Calculated properties

GW (G₀W₀@r2SCAN) gives tellurium substituting for chlorine (Te_{Cl}) (site 1 of 2) in YNa₂KCl₆ (R3) (1 in 18) (remark: doubtful) a calculated widest gap near the Fermi level of 3.062 eV.
DFT-HSE06 predicts that germanium substituting for phosphorus (Ge_{P}) (site 1 of 3) in Al₃Ga₄P₃Sb₄ (Cm) (1 in 9) has a calculated widest gap near the Fermi level of 0.300 eV and a calculated gap between filled and empty levels of 0.000 eV.